Calculated properties

Crystal & Functional & Remark & Binding energy of the free neutral atom to the sheet (positive if bound) [eV] \\
\hline
calcium adatom on a free-standing trigonal-prismatic (2H) WSe2 monolayer & r²SCAN+rVV10 & not checked against measurements & 1.05 \\